DFT results

crystal; system; functional; remark; nuclear quadrupole coupling constant C_Q of ¹⁷O [MHz]; asymmetry ηQ of the quadrupole coupling tensor
am-InGaZnO₄; "O atom (of a hydroxyl; neighbours Ga at 1.96 Å (which has 5 O), Zn at 2.12 Å (4 O), In at 2.40 Å (5 O); H at 0.996 Å; 1.0 Å from the defect) at interstitial H (charge +1; as a hydroxyl; nearest metals Ga at 2.5 Å, Zn at 2.6 Å, Zn at 2.7 Å, In at 2.7 Å and Zn at 3.1 Å)"; HSE06 on r2SCAN geometries; "such values missed their lab check; a learned potential made the glass; the sign means little, as η is near 1"; 4.79; 0.91